GGA-PBEsol gives B19 VPt (under uniaxial strain of +3% in the [001] direction) a density of states within about 0.2 eV of the Fermi level of 1.008 states/eV per atom, a mean Fermi velocity of 3.109 10⁵ m/s, an energy relative to the unstrained cell of 12.82 meV/atom and a uniaxial stress, positive in tension of 9.663 GPa.
HSE06 hybrid DFT predicts that Co1 Cu2 I4 in I-42m has an energy of formation of -0.58 eV/atom.
PET-MAD-S 1.6 (machine-learned potential) gives Au1 La1 N1 in P4/nmm an elastic constant C44 of 45.74 GPa, a Poisson's ratio (Hill average) of 0.292, a longitudinal speed of sound in a polycrystal of 4.216 km/s, a transverse speed of sound in a polycrystal of 2.283 km/s and an elastic Debye temperature of 288.2 K.
GGA-PBEsol gives Cd4 S1 Te3 in P3m1 (remark: without LO-TO splitting) a top optical phonon of 266 cm-1.
r2SCAN meta-GGA predicts that TaPt in Amm2 (on the lattice of MoPt) (remark: without LO-TO splitting) has a top optical phonon of 206 cm-1.
HSE06 hybrid DFT predicts that Cs1 O2 Tl1 in R-3m (-2.25% equibiaxial strain in (0001), other strain components zero) has a theoretical band gap of 2.37 eV.
r2SCAN meta-GGA predicts that V in Pm-3n has a lattice constant a of 4.769 Å, a density of 6.238 g/cm³ and a mean distance to the nearest neighbour of 2.455 Å. In experiments on V (bcc, Im-3m), the density is 5.96 g/cm³ (298 K).
AK13 gives BaSiP2O8 in C2/m a mean electronic relative permittivity of 2.610 and a long-wavelength refractive index (mean over directions) of 1.616.
SOGGA11 gives hexagonal Pd2Ge in P-62m a density of states within about 0.2 eV of the Fermi level of 0.262 states/eV per atom.
HSE06 hybrid DFT predicts that La1 O4 V1 in I4_1/a has a theoretical smallest direct gap of 4.915 eV.
HSE06+D3(BJ) gives Sb1 Sc1 Se3 in P2_1/m (under uniaxial strain of +2% in the [100] direction, other dimensions fixed) a theoretical smallest direct gap of 1.322 eV, an energy relative to the unstrained cell of 2.700 meV/atom and a uniaxial stress, positive in tension of 1.752 GPa.
ωB97X predicts that zinc-blende ZnS in F-43m (+0.5% isotropic strain within the (111) plane) has a theoretical band gap of 7.96 eV. In the lab, unstrained ZnS (β, F-43m) shows a band gap of 3.54 eV (300 K).